First-principles data

hydroxylated m-HfO2(-111) surface (OH coverage: 2.3 nm⁻² terminal, 2.3 nm⁻² bridging), band of the Hf-F stretch of F bonded to Hf and Mo (mixed with the skeletal bend at Mo bonded to five F and two O; Hf-O stretch of OH bonded to two Hf; the lower in wavenumber of 2 such; one mode per cell) at the reacting site before the step O-MoF5* + H2O → O-MoF4(OH)* + HF (earlier: MoF6 binds at O-H and loses F as HF), 1.3 nm² surface cell by r2SCAN+rVV10 (remark: such values missed their lab check in r2SCAN+rVV10; other bonds also changed, which the equation doesn't show; less sure, as it couples to atoms that were held) -> harmonic wavenumber 416 cm-1, harmonic wavenumber with D in place of H 417 cm-1